DFT results

Task: estimate the rev-vdW-DF2 result for CH3Cl* → CH3* + Cl* on N/Ti-terminated TiN(100) (remark: a structure isn't fully relaxed).
Answer: C-Cl bond length in the transition state (breaking bond) 2.53 angstrom, ν‡ (magnitude of the imaginary frequency, fixed slab) 232 cm-1, Q_ads^TS (Bader, net) -0.64 e and zero-point energy correction to the forward activation energy -0.15 eV

Task: estimate the rev-vdW-DF2 result for CH3Cl* → CH3* + Cl* on Al/Ir-terminated IrAl(110).
Answer: C-Cl bond length in the transition state (breaking bond) 2.63 angstrom, ν‡ (magnitude of the imaginary frequency, fixed slab) 153 cm-1, Q_ads^TS (Bader, net) -0.46 e and zero-point energy correction to the forward activation energy -0.13 eV